DFT results

Si on N's site with added H near the interface of Si3N4 on the polar faces of GaN (3.9 Å into the GaN from interface 1, the Ga face, (0001), of GaN against Si3N4) was studied in r²SCAN (remark: one site in one model; shallow levels aren't counted; includes a wider rearrangement of the stack; its depth differs with its charge), where its q(E_F = E_VBM), GaN equals 4 e and its q(E_F = E_CBM), GaN equals 0.00 e.

Within transition-state theory on r2SCAN on r2SCAN+rVV10 geometries, one Ne atom in amorphous ZnSnO3 (remark: not checked against measurements; a learned potential made the glass; uncertain by an order of magnitude or more; a real film may be far more permeable; in some cells the energy may include a settling of the glass, or the gas only turns or shifts at the saddle) is found to have a log10 of the permeation coefficient in mol/(m·s·Pa) (low-pressure limit, 25 °C, median of 3 cells) of -52.8, a log10 of the permeation coefficient in mol/(m·s·Pa) (low-pressure limit, 200 °C, median of 3 cells) of -38.4 and a log10 of the permeation coefficient in mol/(m·s·Pa) (low-pressure limit, 400 °C, median of 3 cells) of -31.1.

An O atom (neighbours Ga at 1.86 Å (which has 5 O), In at 2.01 Å (5 O), In at 2.21 Å (5 O)) in amorphous indium-gallium oxide (1:2 In:Ga) (defect-free, quenched sample 2, 1 eV broadening, energy scale calibrated to ZnO's measured peak) was studied in r2SCAN with half a core hole (remark: not checked against measurements; a learned potential made the glass), where its σ_peak (O K-edge absorption, 1st of 4 peaks) equals 0.63 Mb, its σ_peak (O K-edge, 2nd of 4 peaks) equals 1.03 Mb, its O K-edge XANES intensity at the top of peak 3 of 4 (as a cross section) equals 0.85 Mb and its maximum cross-section of the 4th of 4 peaks in the O K-edge absorption spectrum equals 0.74 Mb.

WOCl4 on the Si-terminated tetragonal WSi2(112) surface at an initial W coverage of 18.5 atoms/nm² (1.24 nm² cell) was studied in rev-vdW-DF2 (remark: this method missed its lab check on clean surfaces; an adsorbed state may be short-lived; it may split as it lands; the layer is metastable), where its ΔE_ads (negative for stable adsorption) equals -7.32 eV.